Simulation summary

With r2SCAN+rVV10, we obtain for a shorted capacitor of polar (Pca21) Hf0.5Zr0.5O2 (001) between O-ended IrO2(100) electrodes (8 cation planes thick, ordered alloy, rutile IrO2 strained to fit the film, abrupt single-domain model, polarization counted from cubic fluorite, polarized from bottom to top, with one O moved from the film's outermost layer into the electrode at the bottom interface, one per 79 Å², neutral cell) (remark: not checked against measurements; the defect is spread over several sites; the film became distorted at an interface) a distance from the emptied site to the nearest Zr (after relaxation) of 2.56 Å, a distance from the emptied site to the nearest O (after relaxation) of 1.72 Å, a distance from the emptied site to the nearest Hf (after relaxation) of 2.09 Å, a distance from the moved O to the nearest O (after relaxation) of 1.42 Å and a distance from the moved O to the nearest Ir (after relaxation) of 1.87 Å.
Calculations on a shorted capacitor of polar (Pca21) Hf0.5Zr0.5O2 (111) between Pt(111) electrodes (6 cation planes thick, ordered alloy, fcc Pt strained to fit the film, abrupt single-domain model, polarization counted from cubic fluorite, polarized from bottom to top, with one O vacancy just above cation plane 1 from the bottom (by its place in the cubic fluorite), on a site that is fourfold in the bulk, one per 45 Å², neutral cell) with r2SCAN+rVV10 (remark: not checked against measurements; an electrode reconstructed) yield a distance from the emptied site to the nearest Zr (after relaxation) of 2.22 Å, a distance from the emptied site to the nearest O (after relaxation) of 1.97 Å and a distance from the emptied site to the nearest Hf (after relaxation) of 2.39 Å.
With r2SCAN+rVV10, we obtain for a shorted capacitor of polar (Pca21) Hf0.5Zr0.5O2 (001) between Ru(0001) electrodes (8 cation planes thick, ordered alloy, hcp Ru strained to fit the film, abrupt single-domain model, polarization counted from cubic fluorite, polarized from bottom to top, with one O vacancy in the outermost layer at the bottom interface, one per 79 Å², neutral cell) (remark: not checked against measurements; the electrode is strained by up to 5.9%) a distance from the emptied site to the nearest Zr (after relaxation) of 2.26 Å, a distance from the emptied site to the nearest Ru (after relaxation) of 2.00 Å, a distance from the emptied site to the nearest O (after relaxation) of 2.05 Å and a distance from the emptied site to the nearest Hf (after relaxation) of 2.21 Å.
With r2SCAN+rVV10, we obtain for the short-circuited Mo(110)/Pca2_1-Hf<sub>0.5</sub>Zr<sub>0.5</sub>O<sub>2</sub>(001)/Mo(110) heterostructure (8 cation planes thick, ordered alloy, bcc Mo strained to fit the film, abrupt single-domain model, polarization counted from cubic fluorite, polarized from bottom to top, with one O vacancy between cation planes 7 and 8 from the bottom, on a site that is fourfold in the bulk, one per 79 Å², neutral cell) (remark: not checked against measurements) a distance from the emptied site to the nearest Zr (after relaxation) of 2.15 Å, a distance from the emptied site to the nearest O (after relaxation) of 2.28 Å and a distance from the emptied site to the nearest Hf (after relaxation) of 2.07 Å.
With r2SCAN+rVV10, we obtain for a Pca2_1 Hf<sub>0.5</sub>Zr<sub>0.5</sub>O<sub>2</sub>(001) ferroelectric capacitor with Co-terminated CoSi<sub>2</sub>(001) electrodes under short-circuit boundary conditions (8 cation planes thick, ordered alloy, fluorite-type CoSi2 strained to fit the film, abrupt single-domain model, polarization counted from cubic fluorite, polarized from bottom to top, with one O moved from the film's outermost layer into the electrode at the bottom interface, one per 53 Å², neutral cell) (remark: not checked against measurements; the electrode is strained by up to 5.1%) a distance from the emptied site to the nearest Zr (after relaxation) of 2.03 Å, a distance from the emptied site to the nearest Si (after relaxation) of 2.43 Å, a distance from the emptied site to the nearest O (after relaxation) of 2.30 Å, a distance from the emptied site to the nearest Hf (after relaxation) of 2.20 Å, a distance from the emptied site to the nearest Co (after relaxation) of 1.79 Å and a distance from the moved O to the nearest Si (after relaxation) of 1.68 Å.